Simulation summary

According to r2SCAN+rVV10, monoclinic ZnCr$_{2}$ZrSe$_{6}$ in Cm (remark: the magnetic order is undecided) has a maximum on-site magnetic moment of 2.91 μB, a saturation magnetisation μ_0M_s of 0.32 T and an energy of the lowest non-ferromagnetic order relative to the ferromagnetic state of 0.0 meV per magnetic atom.
According to r2SCAN+rVV10, monoclinic Ho$_{2}$CrO$_{2}$S$_{4}$ in P2$_{1}$/m (remark: 4f moments left out; the magnetic order is undecided) has a maximum on-site magnetic moment of 2.87 μB, a saturation magnetisation μ_0M_s of 0.21 T and an energy of the lowest non-ferromagnetic order relative to the ferromagnetic state of 0.0 meV per magnetic atom.
According to r2SCAN+rVV10, Mg5CrAs4 in Pmmn has a mean atomic volume of 23.0 Å3/atom.
According to r2SCAN, trigonal Sc$_{2}$AlN$_{3}$ in P3m1 (NM calculation) has a mean atomic volume of 11.1 Å3/atom.